According to MACE-MPA-0 (machine-learned potential), tetragonal ordered K0.5Na0.5Au (space group #123) has a volume of 27.0 Å³ per atom. According to MACE-MPA-0 (machine-learned potential), tetragonal ordered Al2Sb0.5As0.5Bi (space group #115) (superlattice with a 3 + 3 repeat) has a volume of 29.7 Å³ per atom.